Calculated properties

Within transition-state theory on rev-vdW-DF2//r2SCAN+rVV10, the reaction O-H* + O-SiH3* → (O)2SiH2* + H2 (later ligand exchange; following O-H* + SiH3(NiPr2) → O-SiH3* + HNiPr2; the grafted Si is bonded to one O of the surface) on amorphous SiO2 with 4.1 OH per nm² (1.45 nm² cell) (remark: r2SCAN+rVV10 missed its lab check on barriers; one patch of a glass that a learned potential made) is found to have a log10 of the rate constant of crossing the barrier in s⁻¹ (100 °C) of -2.8, a log10 of the rate constant of crossing the barrier in s⁻¹ (200 °C) of 0.1, a log10 of the rate constant of crossing the barrier in s⁻¹ (300 °C) of 2.0 and a log10 of the rate constant of crossing the barrier in s⁻¹ (400 °C) of 3.3.
Within transition-state theory on HSE06-D3(BJ)//r2SCAN+rVV10, the reaction P(SiH3)3(g) → P(SiH3)2* + SiH3* (dissociative adsorption; the two halves go to the two atoms of one dimer) at whichever two nearby dimer atoms give the lowest path (bare Si and bare Si) on bare Si(001)-2×1 surface (surface cell area 2.36 nm²) (remark: r2SCAN+rVV10 missed its lab check on barriers; a lower path may exist) is found to have a log10 of the rate constant of crossing the barrier in s⁻¹ (from the adsorbed state, 400 °C) of 9.4, a log10 of the rate constant of crossing the barrier in s⁻¹ (from the adsorbed state, 600 °C) of 10.3, a log10 of the rate constant of crossing the barrier in s⁻¹ (from the adsorbed state, 800 °C) of 10.8 and a log10 of the rate constant of crossing the barrier in s⁻¹ (from the adsorbed state, 1000 °C) of 11.1.
The reaction SiH4(g) → SiH3* + H* (dissociative adsorption; SiH3 goes to the Ge atom and H to the Si atom) at the two atoms of one dimer (bare Si and bare Ge) on otherwise H-covered Si(001)-2×1 (2.36 nm² cell) was studied in transition-state theory on r2SCAN+rVV10 (remark: this method missed its lab check on barriers), where its log10 of the rate constant of crossing the barrier in s⁻¹ (from the adsorbed state, 800 °C) equals 10.9.
Within transition-state theory on RPBE//r2SCAN+rVV10, the reaction AlMe3 → AlMe2* + Me* (dissociative adsorption) on bare monoclinic HfO2(-111) (1.31 nm² surface cell) (remark: r2SCAN+rVV10 missed its lab check on barriers) is found to have a log10 of the rate constant of crossing the barrier in s⁻¹ (from the adsorbed state, 100 °C) of 2.7, a log10 of the rate constant of crossing the barrier in s⁻¹ (from the adsorbed state, 200 °C) of 4.9, a log10 of the rate constant of crossing the barrier in s⁻¹ (from the adsorbed state, 300 °C) of 6.3 and a log10 of the rate constant of crossing the barrier in s⁻¹ (from the adsorbed state, 400 °C) of 7.3.
The reaction N-AlMe(OiPr)* + H → N-Al(OiPr)(CH2)* + H2 (hydrogen abstraction by a radical; following N-H* + AlMe2(OiPr) → N-AlMe(OiPr)* + CH4; the grafted Al is bonded to one N and one NH2 of the surface) on AlN(10-10) fully covered by NH₂ on the top Al sites and H on the top N sites, one per site (surface cell area 0.93 nm²) was studied in transition-state theory on r2SCAN+rVV10 (remark: not checked against measurements), where its log10 of the rate constant of crossing the barrier in s⁻¹ (from the adsorbed state, 300 °C) equals 11.4 and its log10 of the rate constant of crossing the barrier in s⁻¹ (from the adsorbed state, 400 °C) equals 11.7.
Within transition-state theory on HSE06-D3(BJ)//r2SCAN+rVV10, the etch step (*N)2(*NH)SiF + HF(g) + NH3(g) → (*N)2SiF2···*NH2 + NH3(g) (HF adding across the Si-N back bond (to *NH), with NH3 as the proton's relay) on β-Si3N4(0001) with 6.0 F and 6.0 NH per nm² (1.50 nm² cell) (remark: r2SCAN+rVV10 missed its lab check on barriers; the products lie above the transition state) is found to have a log10 of the rate constant of crossing the barrier in s⁻¹ (from the adsorbed state, 25 °C) of -9.7, a log10 of the rate constant of crossing the barrier in s⁻¹ (from the adsorbed state, 250 °C) of -0.8 and a log10 of the rate constant of crossing the barrier in s⁻¹ (from the adsorbed state, 600 °C) of 3.9.